With SevenNet-0 (machine-learned potential), we obtain for TiTaCo2 in P4/mmm a V/N of 13.6 Å³ per atom.
Calculations on tetragonal MnCo2Pt3Ni2 in No. 99 with r2SCAN (remark: doubtful: it includes the strain energy of another functional's geometry) yield a formation energy per atom of -0.10 eV per atom.